Simulation summary

Formula	Case	Theory	Remark	Result
a free-standing (111) film of 5 cation layers cut from rhombohedral (R3) HfO2	indexed on a 5.1 × 5.1 × 5.1 Å cell, with 1 × (OH⁻ added on the positive face and H⁺ added on the negative face) per 44 Å² cell, faces named by its polarization as cut	one-shot HSE06 on r2SCAN+rVV10 orbitals and geometries	not checked against measurements	energy of the crystal that it was cut from relative to the bulk monoclinic (P21/c) phase 211.0 meV per cation
third transition state in the aqueous cleavage of the Si-O bond of Si(CH3)(OH)2-OSiH3 (a cluster model of a low-k organosilicate) by two HF	3 further explicit waters, etchant at 1 mol/L, its parts already together, associative path; at this point: Si-O breaks	ωB97M-V/SMD//B3LYP-D4	-	Si-O Wiberg bond order (bond to the leaving group) 0.18; intrinsic atomic orbital charge on the central Si 1.86 e; intrinsic atomic orbital charge on the leaving O -0.88 e
a-InGaZnO4 cooled at a rate of 3 × 10¹² K/s	In atom (bonded to 6 O; 3.83 Å from the defect) at interstitial H (charge -1; as H on metal; nearest metals In at 1.8 Å, Ga at 1.9 Å, Ga at 2.5 Å, Ga at 2.8 Å and In at 3.8 Å)	LAK on r2SCAN geometries	such values missed their lab check, which had only other elements; a learned potential made the glass; usually not the lowest form at this charge; includes a lasting rearrangement of the glass	quadrupole coupling C_Q of ¹¹⁵In 192 MHz
Cl on O's site in amorphous Ga-Zn oxide (Ga:Zn = 1:1)	charge -1, as a chloride ion, with two electrons trapped near it, with Cl bonded to Zn at 2.37 Å, Ga at 2.62 Å, Ga at 2.67 Å, Zn at 2.84 Å	r²SCAN	a learned potential made the glass	highest harmonic wavenumber of the defect's atoms, with the host held 238 cm-1; Bader charge of that Cl -0.69 e